DFT results

According to DFT-r2SCAN, wurtzite GaN with La on 8.33% of the cation sites ((0001) film at +3% biaxial strain, one quasi-random Ga44La4N48 cell, single domain) (remark: the same calculation in r2SCAN+rVV10 missed its lab check) has a piezoelectric constant d33,f of a clamped film (along its normal) of 4.16 pm/V.
According to PBE0-D3(BJ)//ωB97X-D3(BJ), the gas-phase dissociative ionization e⁻ + Ru(allyl)(CO)2 → Ru(allyl)(CO)⁺ + CO + 2 e⁻ (remark: not checked against measurements) has a thermochemical threshold energy at 0 K of 9.19 eV.
At the DFT-r2SCAN level, wurtzite Al0.67Sc0.33N containing 16.7 at.% yttrium relative to total cations ((0001) film, -3% epitaxial strain, one Al24Sc16Y8N48 SQS supercell) (remark: the same calculation in r2SCAN+rVV10 missed its lab check) shows an optical permittivity perpendicular to c of 5.37 and an optical permittivity along c of 5.50.
At the DFT-HSE06 level, Al on C's site next to a vacancy of C in C (space group Fd-3m) (in its lowest form at each charge) shows a relaxation volume (charge -2, Fermi level at the valence band top) of 5.0 Å³, a relaxation volume (charge -2, Fermi level at the conduction band bottom) of 3.3 Å³, a slope of the formation energy with tensile biaxial strain in the (001) plane (charge -2, Fermi level at the valence band top, minimum over orientations) of -297 meV/%, a slope of the formation energy with tensile biaxial strain in the (001) plane (charge -2, Fermi level at the valence band top, maximum over orientations) of -237 meV/%, a slope of the formation energy with tensile strain under uniaxial stress along [110] (charge -2, Fermi level at the valence band top, minimum over orientations) of -302 meV/% and a slope of the formation energy with tensile strain under uniaxial stress along [110] (charge -2, Fermi level at the valence band top, maximum over orientations) of 8 meV/%.